Crystal & Space group & Case & Functional & Remark & Result \\
\hline
reaction Rh(C2H4)2(acac)* → Rh(CH3C(O)CHC(CH2)O)(C2H4)2* + H* on Rh(211) precovered with 1.7 acac per nm² & - & 1.78 nm² cell, acac: acetylacetonate & r2SCAN+rVV10//rev-vdW-DF2 & the same calculation in rev-vdW-DF2 missed its lab check on clean surfaces' barriers; the slab's lower magnetic state isn't used; it binds differently on the clean surface & energy of the transition state less that on the clean surface, both relative to the gas 1.75 eV \\
In-Ga-O in the amorphous phase (In:Ga at. ratio 2:1) & - & O atom (bonded to 1 In and 2 Ga; 2.59 Å from the defect) at an O vacancy with one H 2.8 Å away (charge -1; as H on metal; the missing O was bonded to 2 In and 2 Ga; the metals nearest to the vacant site are In at 1.8 Å, Ga at 1.9 Å, In at 2.2 Å, Ga at 2.5 Å and Ga at 3.6 Å) & LAK on r2SCAN geometries & such values missed their lab check; a learned potential made the glass; metals trap two of the electrons, and in HSE06 such forms are almost never as stable as charge +1; includes a lasting rearrangement of the glass & quadrupole coupling C_Q of ¹⁷O 4.17 MHz \\
periclase (MgO) & - & N$_{O}$-N$_{O}$, charge +3, C2v symmetry, local vibrational mode: the highest of 2, mainly a stretch of N-N & HSE06 at r2SCAN's lattice & its lab check passed, but had no case like this & harmonic wavenumber 1968 cm-1 \\
In-Zn-O in the amorphous phase (In:Zn at. ratio 1:2) & - & O atom (bonded to 1 In and 3 Zn; 2.92 Å from the defect) at an O vacancy holding one H (charge +1; as H on metal; the missing O was bonded to 4 Zn; nearest metals Zn at 1.9 Å, Zn at 1.9 Å, Zn at 2.0 Å, Zn at 2.5 Å and Zn at 3.5 Å) & DFT-r2SCAN & such values missed their lab check; a learned potential made the glass; the sign means little, as η is near 1 & quadrupole coupling C_Q of ¹⁷O -1.69 MHz; field-gradient asymmetry η 0.96 \\
hexagonal GaN & - & P$_{N}$-F$_{i}$, total magnetization (μB): 0 for q = +3, 1 for q = +2, metastable minimum for q = +3 & DD-r2SCAN & it has rearranged away from the named sites; one charge is never the lowest (negative U); such values missed their lab check & vertical emission energy if radiative (electron capture at charge +3) 2.68 eV; vertical photoionization energy (hole release from charge +3) 1.01 eV \\
ordered Hf$_{0.5}$Zr$_{0.5}$O$_{2}$ & Pc, monoclinic & Y$_{Zr}$, polar orthorhombic phase, Hf and Zr in alternate (001) planes, charge 0, spin 1/2, about C1 symmetry, nucleus: Hf with 7 O at 2.05 to 2.21 Å, 2.16 Å from the atom with the most spin & DFT-HSE06 & a lower, rearranged state exists & net spin on the atom (in its Voronoi cell) -0.018 electrons; net s spin on the atom (in its PAW sphere) -0.001 electrons; net p spin on the atom (in its PAW sphere) -0.001 electrons; net d spin on the atom (in its PAW sphere) -0.018 electrons \\
gas-phase ion-pair formation e⁻ + Mo(vtms)(CO)5 → Mo(CO)5⁻ + SiMe3(vinyl)⁺ + e⁻ & - & vtms: vinyltrimethylsilane & B2GP-PLYP-D3(BJ)//ωB97X-D3(BJ) & not checked against measurements & thermochemical threshold energy at 0 K 8.58 eV \\
In-Zn-O in the amorphous phase (In:Zn at. ratio 1:1) & - & O atom (bonded to 3 In; 2.80 Å from the defect) at interstitial H (charge -1; as H on metal; nearest metals Zn at 1.7 Å, In at 1.9 Å, Zn at 2.9 Å, Zn at 3.3 Å and Zn at 3.4 Å) & DFT-r2SCAN & not checked against measurements; a learned potential made the glass; usually not the lowest form at this charge; includes a lasting rearrangement of the glass; without the cell's charged background, about 0.2 eV higher per unit of positive charge; with the core hole its sign may differ & initial-state O 1s binding-energy shift (relative to its element's mean in the defect-free film) -0.24 eV; initial-state O 1s binding-energy shift (relative to the same atom without the defect) -0.22 eV \\
Pd$_{2}$Si & P-62m, hexagonal & Zn$_{Pd}$, energetically preferred site among the inequivalent ones & PBEsol on r2SCAN geometries & not checked against measurements & solution energy (against bulk Zn and bulk Pd) 0.80 eV \\
cyclo[CCCHCHCHCH]* → cyclo[CCCCHCHCH]* + H* on Si/Ti-terminated Ti$_{5}$Si$_{3}$(0001) & - & - & optB88-vdW//rev-vdW-DF2 & not checked against measurements; the program warned about an electronic state & reaction energy (each species adsorbed separately) -0.69 eV \\
Ir(MeCp)(cod) adsorbed on Ir(100) & - & cod: 1,5-cyclooctadiene & rev-vdW-DF2 & - & shortest bond from adsorbate C to surface Ir 2.16 Å; longest Ir-C bond length within the adsorbate 2.46 Å; longest C-C bond length within the adsorbate 1.54 Å \\
α-Al$_{2}$O$_{3}$ & R-3c, rhombohedral & vanadium incorporated on the aluminum sublattice, charge +1, spin 1/2, about C1 symmetry, nucleus: V with 6 O at 1.80 to 2.00 Å, part of the defect and with the most spin & DFT-HSE06 & transition-metal guests' couplings missed their lab check; the orbital term is left out, and may be large & principal ⁵¹V hyperfine value (smallest in size) 6.14 MHz; principal ⁵¹V hyperfine value (middle in size) -23.7 MHz; principal ⁵¹V hyperfine value (largest in size) -344 MHz; core-polarization part of the isotropic ⁵¹V hyperfine coupling -244 MHz \\
Ga-Zn-O in the amorphous phase (Ga:Zn at. ratio 1:2) & - & O atom (bonded to 3 Zn at 1.86 to 1.91 Å), quenched sample no. 6, free of defects & HSE06 on r2SCAN geometries & such values missed their lab check; a learned potential made the glass & quadrupole coupling C_Q of ¹⁷O 4.26 MHz \\
bare Ta(110) surface & - & Cl atom (bonded to 3 Ta of the surface) of the adsorbed product of the step BCl3 → BCl2* + Cl*, surface concentration Γ = 0.81 nm⁻² & r2SCAN ΔSCF on r2SCAN+rVV10 geometries & its lab check passed, but had no case like this; the product may have lower forms & core-level Cl 2p3/2 binding energy (from the Fermi level, calibrated to one measured line) 199.71 eV \\
polar Pca2₁ phase of Hf$_{0.5}$Zr$_{0.5}$O$_{2}$ with 3.12 cat.% La and H on 1.56% of anion sites & - & fully relaxed, single Zr$_{16}$Hf$_{15}$LaO$_{63}$H SQS & DFT-r2SCAN & not checked against measurements & Hill bulk modulus 206 GPa; Hill shear modulus 107 GPa \\
amorphous GeS$_{2}$ network & - & one H2O molecule & transition-state theory on r2SCAN+rVV10 & not checked against measurements; a learned potential made the glass; uncertain by an order of magnitude or more; a real film may be far more permeable; in some cells a lower path may be missing, or what the saddle joins is unconfirmed, or the barrier is only a lower bound for its path, or one of the path's saddles is unconfirmed, so the barrier may be too low, or the top is approximate, as no saddle converged & log10 of the permeability in mol/(m s Pa) (dilute gas, 200 °C, median over 5 cells) -15.0; log10 of the permeability in mol/(m s Pa) (dilute gas, 400 °C, median over 5 cells) -15.0 \\
adatom of Al on free-standing puckered monolayer SnSe & - & - & rev-vdW-DF2 & a carrier spreads over the cell; one charge is never the lowest in HSE06 (negative U); its spin or shape changed in this method; such values missed their lab check & transition level above valence band (+1/0) 0.82 eV; transition level below conduction band (+1/0) 0.19 eV; transition level relative to the vacuum level (+1/0) -3.72 eV; transition level above valence band (0/-1) 1.07 eV; transition level below conduction band (0/-1) -0.05 eV; transition level relative to the vacuum level (0/-1) -3.47 eV \\
PtAl$_{2}$ & Fm-3m, cubic & freestanding [100]-oriented nanowire, 0.94 nm in diameter,, 24-atom Al$_{16}$Pt$_{8}$ repeat unit & PBEsol on rescaled r2SCAN geometries & this method missed its lab check on elements' work functions & work function 4.12 eV \\
α-cristobalite SiO$_{2}$ (101) with silanol number α$_{OH}$ = 4.9 nm⁻² (single silanols) & - & C atom (in C12H34HfN4; bonded to 3 H and N; C-N 1.48 Å; one of 3 alike) of reacted Hf(NEtMe)4 (turned into C12H34HfN4 (with H2 from the slab, on O)), surface concentration Γ = 0.61 nm⁻² & HSE06 ΔSCF on r2SCAN+rVV10 geometries & not checked against measurements; other products may be lower & core-level C 1s binding-energy shift (relative to C bonded to 3 H and N in gaseous Hf(NEtMe)4, a mean over 4 such atoms) 0.67 eV \\
gas-phase oxidative addition IrCp(CO) + GeH4 → IrH(GeH3)Cp(CO) & - & - & ωB97X-D3(BJ) & - & Hirshfeld charge on the Ir in the product 0.05 e \\
gaseous SiMe3(NH2) & - & name: aminotrimethylsilane & binary-encounter-Bethe (BEB) theory on G0W0 levels//ωB97X-D3(BJ) & not checked against measurements & total electron-impact ionization cross section at 10 eV 0.0614 Å²; total electron-impact ionization cross section at 12 eV 0.527 Å²; total electron-impact ionization cross section at 15 eV 2.09 Å²; total electron-impact ionization cross section at 20 eV 5.88 Å²; total electron-impact ionization cross section at 30 eV 11.2 Å²; total electron-impact ionization cross section at 50 eV 15.3 Å² \\
Al2O3 on As-terminated In0.5Ga0.5As(001) & - & added F atom (bonded to 1 Al at 1.74 Å; 0.1 Å into the amorphous Al2O3 from the interface) at an As dangling bond (backed by one Al, one Ga and one In) with added F (charge -1; spin moment 1 μB; 0.3 Å into the In0.5Ga0.5As from the interface) in a stack & r2SCAN ΔSCF on HSE06 geometries & atoms' shifts narrowly missed their lab check; one small model of the interface; the alloy is an ordered stand-in; the mean of any spin-split line; the passivant doesn't stay bonded at the defect; the defect has rebonded away from its first site & core-level F 1s binding energy (from the valence band maximum of In0.5Ga0.5As, calibrated to one measured line) 684.12 eV \\
SiO2 on the polar faces of 4H-SiC & - & Si atom (bonded to 3 C at 1.94 to 1.96 Å and 1 Si at 2.59 Å; 1.6 Å from the defect's centre; 0.5 Å into the 4H-SiC from the interface at the Si face (0001) of 4H-SiC) at an O vacancy with added F (charge -1; 0.8 Å into the amorphous SiO2 from the interface at the Si face (0001) of 4H-SiC) in a stack & HSE06 ΔSCF & atoms' shifts narrowly missed their lab check; one small model of the interface; the passivant doesn't stay bonded at the defect; the frozen core made Si's shifts 12% too large in test molecules & core-level Si 2p binding-energy shift (relative to the mean line inside the 4H-SiC without the defect) -0.32 eV \\
monoclinic HfO$_{2}$ & - & Zr$_{Hf}$-O$_{i}$, charge -1, spin 1/2, about C1 symmetry, nucleus: Hf with 8 O at 2.06 to 2.31 Å, 2.1 Å from the atom with the most spin & r2SCAN on HSE06 geometries & this charge is never the stable one & net spin on the atom (in its Voronoi cell) -0.014 electrons \\
2-atom Mn cluster on bare β-Mo$_{2}$N(001) & - & most stable configuration found, no reaction with the surface & r2SCAN+rVV10 & this method missed its lab check; the slab's magnetism may be an artefact & binding energy per atom against isolated adatoms (positive if bound) 0.16 eV; energy to detach one atom as an isolated adatom 0.32 eV; binding energy per atom against free atoms (positive if bound) 3.01 eV \\
Ge(100)-(2×1) with every dimer capped by one OH and one H, the OH groups aligned on one side of the row & - & C atom (in C4H12NSi; bonded to 2 H, N and C; one of 2 alike) of the adsorbed product of the step O-H* + SiH2(NEt2)2 → O-SiH2(NEt2)* + HNEt2, surface concentration Γ = 0.78 nm⁻² & HSE06 ΔSCF on r2SCAN+rVV10 geometries & its lab check passed, but had no case like this; the product may have lower forms & core-level C 1s binding energy (from the vacuum level of the adsorbate-free surface, calibrated to one measured line) 290.54 eV \\
amorphous In-Ga-Zn-O (In:Ga:Zn = 3:1:1) & - & O atom (bonded to 1 In, 1 Ga and 2 Zn; 4.00 Å from the defect) at an O vacancy (charge +2; the missing O was bonded to 2 In and 1 Ga; nearest metals Ga at 1.8 Å, In at 2.0 Å, In at 2.5 Å, In at 3.4 Å and Zn at 3.5 Å) & LAK on r2SCAN geometries & such values missed their lab check; a learned potential made the glass; includes a lasting rearrangement of the glass & quadrupole coupling C_Q of ¹⁷O -2.73 MHz \\
amorphous In-Ga-Zn-O (In:Ga:Zn = 1:3:6) & - & Ga atom (bonded to 4 O and 1 H; to 4 O without the defect; 1.96 Å from the defect) at interstitial H (charge -1; as H on metal; nearest metals Ga at 1.6 Å, Ga at 2.0 Å, Ga at 2.9 Å, In at 3.0 Å and Zn at 3.3 Å) & DFT-r2SCAN & not checked against measurements; a learned potential made the glass; usually not the lowest form at this charge; without the cell's charged background, about 0.2 eV higher per unit of positive charge; with the core hole its sign may differ & initial-state Ga 1s binding-energy shift (relative to its element's mean in the defect-free film) 0.03 eV; initial-state Ga 1s binding-energy shift (relative to the same atom without the defect) -0.05 eV \\
diamond cubic Si & Fd-3m & Bi on Si's site next to interstitial Si, net spin 1 μB at charge 0 and 0 μB at charge -1 & HISS & it has rearranged away from the named sites; such values missed their lab check & relaxation energy (charge 0, from the geometry of charge -1) 0.04 eV; Huang Rhys factor (charge 0, from the geometry of charge -1) 1.9; effective phonon energy (charge 0, along the 0/-1 configuration coordinate) 20 meV; relaxation energy (charge -1, from the geometry of charge 0) 0.04 eV; Huang Rhys factor (charge -1, from the geometry of charge 0) 1.9; effective phonon energy (charge -1, along the 0/-1 configuration coordinate) 20 meV \\
reaction Al(N(CH3)2)3* → Al(N(CH3)2)2* + N(CH3)2* on Al/Sc-terminated Al3Sc(111) precovered with 2.0 acac per nm² & - & 2.03 nm² cell, acac: acetylacetonate & r2SCAN+rVV10//rev-vdW-DF2 & the same calculation in rev-vdW-DF2 missed its lab check on clean surfaces' barriers & energy of the transition state relative to the gas-phase reactant -0.82 eV; energy of the transition state less that on the clean surface, both relative to the gas 0.80 eV \\
the first transition state in the aqueous cleavage of the Si-H bond of Si(GeH3)3-H (a cluster model of SiGe) by OH⁻ with N(CH3)4⁺ & - & 3 further explicit waters, etchant at 1 mol/L, its parts already together, associative path; at this point: Si-O forms & B3LYP-D4/C-PCM & - & Si-H distance (bond to the leaving group) 1.481 Å; magnitude of the imaginary frequency 113 cm-1; Si-O distance (forming bond) 2.433 Å; angle between the forming bond and the bond to the leaving group 75 degrees \\
SiCl4 adsorbed on Ni-terminated δ-Ni2Si(100) (axes b < a < c) precovered with 15.3 Si per nm² & - & 1.05 nm² cell & optB88-vdW//rev-vdW-DF2 & the same calculation in rev-vdW-DF2 missed its lab check on clean surfaces; it binds differently on the clean surface & change in adsorption energy from the clean surface (positive if weaker) 0.39 eV \\